| crystal | symmetry | system | theory | remark | result | observed |
|---|---|---|---|---|---|---|
| Al4PAs2Sb | #25 | - | DFT (PBEsol) | - | volume 23.7 Å³ per atom | - |
| NaLiS2 | P3m1 | +1.5% biaxial strain in the (0001) plane | rSCAN | - | computed band-gap energy 1.55 eV | - |
| CSi9 | #44 | - | DFT (PBE) | - | DOS within ~0.2 eV of E_F 0.035 states/eV per atom | - |
| alpha-MgCl2 | #166 | at 1 GPa | HSE06@PBE | - | computed band-gap energy 6.98 eV | MgCl2 (R-3m) at ambient pressure: band gap 9.2 eV |
| Mo2SSeTe2 | #156 | - | vdW-DF | doubtful: it includes the strain energy of another functional's geometry | formation energy -0.37 eV per atom | - |
| HfTiVN3 | #15 | - | PET-OMat-S (machine-learned potential) | - | volume 10.2 Å³ per atom | - |
| BaSrTi2O6 | #38 | - | DFT (PBEsol) | - | volume 12.5 Å³ per atom | - |
| high-temperature clinoenstatite (MgSiO3) | #15 | - | SCAN | - | computed band-gap energy 5.07 eV | MgSiO3 (enstatite, Pbca): band gap 8.8 eV (300 K, normal-incidence specular reflectance) |
| NbMoSe2Te2 | #187 | - | rev-vdW-DF2 | - | formation energy -0.57 eV per atom | - |
| Ta3AlC2 MAX phase | - | -0.75% biaxial strain in the (10-10) plane | DFT (PBEsol) | - | DOS within ~0.4 eV of E_F 0.195 states/eV per atom; strain energy per atom 2.390 meV/atom; ⟨σ_∥⟩ (tension positive) -3.825 GPa | - |
| warwickite-type MgFeBO4 | - | - | PBE+U | - | computed lowest unoccupied minus highest occupied band energy on the Brillouin-zone sampling grid (can exceed the band gap, 0 if smaller than 0.1 eV) 1.99 eV | - |
| ordered Cd0.5Zn0.5Br2 | - | nanosheet | GLLB-SC | - | electron effective mass 0.45 m_0 | - |
| Sb2S3 | - | nanosheet | r²SCAN+D3(BJ) | - | valence band maximum below the vacuum level 5.81 eV | - |
| CaLuScTe2Se2 | P2/m | - | DFT (PBE) | - | orientationally averaged effective hole mass (harmonic average) 0.266 m_0 | - |
| MnCo2Ni | #123 | - | MACE-MPA-0 (machine-learned potential) | - | lowest zone-centre optic mode frequency (negative when imaginary) 163.2 cm^-1 | - |
| GaAl2BN4 | #8 | - | DFT (PBE) | - | computed band-gap energy 3.12 eV | - |
| CuInSe2 | #115 | -1% biaxial strain in the (001) plane | PBEsol+D3 | - | lowest zone-centre optic mode frequency (negative when imaginary) 46.78 cm^-1 | - |
| CaBeTiPb2 | P4/nmm | - | DFT (PBE) | doubtful | net magnetic moment μ 0.28 Bohr magnetons per atom | - |
| NiAg | #166 | - | PET-OMat-S (machine-learned potential) | - | C44 41.83 GPa; VRH Poisson's ratio 0.333; longitudinal sound velocity v_l (polycrystalline) 4.542 km/s; shear sound speed (polycrystalline) 2.274 km/s; Debye temperature from elastic wave velocities 313.5 K | - |
| ordered Si0.5Ge0.5 | #8 | - | WC | doubtful: it includes the strain energy of another functional's geometry | formation energy 0.02 eV per atom | - |
| cubic CsPbBr3 | Pm-3m | -1.5% uniaxial strain along [110] | DFT (PBEsol) | - | computed direct gap E_g,dir 1.373 eV | - |
| wurtzite CdTe | #186 | - | PBE+D3 | - | VRH shear modulus G 11.74 GPa; E_Hill 32.05 GPa; C11 55.78 GPa; C12 33.91 GPa; C13 27.51 GPa | CdTe (F-43m): shear modulus 14.2 GPa; CdTe (zincblende, F-43m): Young's modulus 37 GPa |
| wurtzite BP | - | - | DFT (PBEsol) | - | energy difference ΔE with respect to the zincblende phase 9.61 meV/atom | - |
| CdZn4Se5 | I-4m2 | +1.5% shear strain between [110] and [001] | PET-MAD-S 1.6 (machine-learned potential) | - | strain energy per atom 0.577 meV/atom; shear stress τ 0.509 GPa | - |
| ordered Si0.125Ge0.875 | #38 | +2% uniaxial strain along [010] | DFT-LDA | without LO-TO splitting | highest-frequency Γ mode without LO–TO splitting 378 cm^-1 | - |
| OsFe3B4 | #6 | +2% biaxial strain in the (001) plane, other dimensions held | DFT (PBE) | - | mean NN distance 2.000 Å; shortest center-to-vertex distance in the Os coordination polyhedron 2.211 Å; distance from Os to its farthest first-shell neighbor 2.282 Å | - |
| Fe5CoNi4 | #12 | - | EAM (force field) | - | lowest zone-centre optic mode frequency (negative when imaginary) 91.42 cm^-1 | - |
| AgCuSn | #139 | - | PET-OMat-S (machine-learned potential) | - | formation energy 0.02 eV per atom | - |
| R8 Si | #148 | - | r2SCAN meta-GGA | - | energy relative to the lonsdaleite phase 185.4 meV/atom | - |
| ordered MoSe1.5Te0.5 | #156 | +2.4% biaxial strain in the (0001) plane | PBE+D3(BJ) | - | unit cell dimension a 3.411 Å; unit-cell edge length c 25.67 Å; ρ_calc 7.144 g/cc; mean NN distance 2.579 Å; shortest center-to-vertex distance in the Te coordination polyhedron 2.713 Å; distance from Te to its farthest first-shell neighbor 2.713 Å | - |
| zinc-blende AlP | F-43m | - | r2SCAN meta-GGA | - | energy relative to wurtzite -5.19 meV/atom | - |
| Sn3Ge4Se4Te3 | #160 | +0.8% biaxial strain in the (0001) plane | DFT (PBEsol) | - | strain energy per atom 0.837 meV/atom; ⟨σ_∥⟩ (tension positive) 0.695 GPa | - |